Simulation summary

LaGa2AlS6 (space group C2/c); r2SCAN shifted to the HSE06 gap; static index of refraction (electronic only) 2.33; high-frequency dielectric constant ε∞ 5.44; real part of the complex refractive index at 589 nm 2.45; zero-frequency electronic birefringence Δn(0) 0.089; birefringence at a wavelength of 589 nm 0.099; V-number 15
C11H15NO2 (space group P21); r2SCAN+rVV10 shifted to the HSE06 gap; static index of refraction (electronic only) 1.69; high-frequency dielectric constant ε∞ 2.87; real part of the complex refractive index at 589 nm 1.72; zero-frequency electronic birefringence Δn(0) 0.123; birefringence at a wavelength of 589 nm 0.134; V-number 36
bismuth nickel ruthenium oxide Bi2NiRuO8 (space group Cmmm, No. 65); r2SCAN+U shifted to the HSE06 gap; static index of refraction (electronic only) 3.26; high-frequency dielectric constant ε∞ 10.6; real part of the complex refractive index at 589 nm 2.64; zero-frequency electronic birefringence Δn(0) 0.868; birefringence at a wavelength of 589 nm 1.208; threshold energy for direct absorption of 1 per micrometer 1.17 eV
RbSO4F (space group P-1); r2SCAN shifted to the HSE06 gap; static index of refraction (electronic only) 1.55; high-frequency dielectric constant ε∞ 2.41; real part of the complex refractive index at 589 nm 1.57; zero-frequency electronic birefringence Δn(0) 0.160; birefringence at a wavelength of 589 nm 0.173; V-number 61
CaMn6SiO12 (space group I41/acd); r2SCAN+U shifted to the HSE06 gap; static index of refraction (electronic only) 2.23; high-frequency dielectric constant ε∞ 4.96; real part of the complex refractive index at 589 nm 2.41; zero-frequency electronic birefringence Δn(0) 0.034; birefringence at a wavelength of 589 nm 0.031; threshold energy for direct absorption of 1 per micrometer 2.39 eV
ZnGeF6 (space group P-31c); r2SCAN shifted to the HSE06 gap; static index of refraction (electronic only) 1.47; high-frequency dielectric constant ε∞ 2.16; real part of the complex refractive index at 589 nm 1.48; zero-frequency electronic birefringence Δn(0) 0.004; birefringence at a wavelength of 589 nm 0.005; V-number 97
PbZn(SO4)2 (space group R-3); r2SCAN shifted to the HSE06 gap + SOC; static index of refraction (electronic only) 1.83; high-frequency dielectric constant ε∞ 3.37; real part of the complex refractive index at 589 nm 1.86; zero-frequency electronic birefringence Δn(0) 0.033; birefringence at a wavelength of 589 nm 0.036; V-number 44
indium gallium thorium chloride InGaThCl6 (space group P-31c, No. 163); r2SCAN+rVV10 shifted to the HSE06 gap; static index of refraction (electronic only) 1.87; high-frequency dielectric constant ε∞ 3.48; real part of the complex refractive index at 589 nm 1.92; zero-frequency electronic birefringence Δn(0) 0.059; birefringence at a wavelength of 589 nm 0.064; V-number 23